Computed values

## WMo3 [R-3m]
r²SCAN results
phonon energy at 50% accumulation of the 77 K electrical resistivity: 22 meV

## AgCu3 [P4/nmm]
r²SCAN results
phonon energy at 50% accumulation of the 77 K electrical resistivity: 12 meV

## AlGaZnZr [Pmmm]
r²SCAN results
phonon energy at 50% accumulation of the 77 K electrical resistivity: 18 meV

## Rh6LaGe4 [P-6m2]
r²SCAN results
phonon energy at 50% accumulation of the 77 K electrical resistivity: 16 meV

## Pd4Nb5P4 [I4/m]
r²SCAN results
phonon energy at 50% accumulation of the 77 K electrical resistivity: 14 meV

## CuNb4Si [P4/mcc]
r²SCAN results
phonon energy at 50% accumulation of the 77 K electrical resistivity: 15 meV

## Ru2TbCP [Cmcm]
r²SCAN results
phonon energy at 50% accumulation of the 77 K electrical resistivity: 15 meV

## Cu2Th [P6/mmm]
r²SCAN results
phonon energy at 50% accumulation of the 77 K electrical resistivity: 9.9 meV

## In2Mg6N [Fm-3m]
r²SCAN results
phonon energy at 50% accumulation of the 77 K electrical resistivity: 10 meV

## PdLaSb2 [P4/nmm]
r²SCAN results
phonon energy at 50% accumulation of the 77 K electrical resistivity: 4.4 meV

## Ga3Rh4Mg [R-3m]
r²SCAN results
phonon energy at 50% accumulation of the 77 K electrical resistivity: 17 meV

## CuAl [Cmcm]
r²SCAN results
phonon energy at 50% accumulation of the 77 K electrical resistivity: 11 meV

## BiHf4AsP2 [P-6m2]
r²SCAN results
phonon energy at 50% accumulation of the 77 K electrical resistivity: 13 meV

## NaCl-type ScAs
r²SCAN results
phonon energy at 50% accumulation of the 77 K electrical resistivity: 27 meV

## PrZn2Al2 [I4/mmm]
r²SCAN results
phonon energy at 50% accumulation of the 77 K electrical resistivity: 13 meV

## LuNiAl [P-62m]
r²SCAN results
phonon energy at 50% accumulation of the 77 K electrical resistivity: 11 meV

## Al2Pd2La [P4/nmm]
r²SCAN results
phonon energy at 50% accumulation of the 77 K electrical resistivity: 7.9 meV

## In4Au3La [P4/mmm]
PBEsol with spin–orbit coupling results
phonon energy at 50% accumulation of the 77 K electrical resistivity: 7.0 meV

## Zn3Ni2Ca [P6/mmm]
r²SCAN results
phonon energy at 50% accumulation of the 77 K electrical resistivity: 15 meV

## In3Mg [Pm-3m]
r²SCAN results
phonon energy at 50% accumulation of the 77 K electrical resistivity: 6.8 meV

## OsB2 [P63/mmc]
r²SCAN results
phonon energy at 50% accumulation of the 77 K electrical resistivity: 16 meV

## BaSn5 [P6/mmm]
PBEsol with spin–orbit coupling results
phonon energy at 50% accumulation of the 77 K electrical resistivity: 5.7 meV

## Ba2BiSb2 [Immm]
PBEsol with spin–orbit coupling results
phonon energy at 50% accumulation of the 77 K electrical resistivity: 6.9 meV

## Sc2MgGa2 [P4/mbm]
r²SCAN results
phonon energy at 50% accumulation of the 77 K electrical resistivity: 16 meV